Simulation summary

- Ir(111), with a quarter layer of O in fcc hollows (2×2), surface Ir atom (bonded to 9 Ir, and to Cl of the adsorbate; 1.2 Å below the adsorbate-free surface's top heavy atom; one of 3 alike) beside reacted SiMe2Cl2 (split into C2H6ClSi (on Ir and O) and Cl (on Ir)), coverage 0.98 per nm²: PBEsol ΔSCF on r2SCAN+rVV10 geometries (remark: its lab check passed, but had no case like this; other products may be lower) Ir 4f7/2 binding energy (referenced to the Fermi level, calibrated to one measured line) 60.45 eV, Ir 4f7/2 relative binding energy (substrate line set to zero) -0.36 eV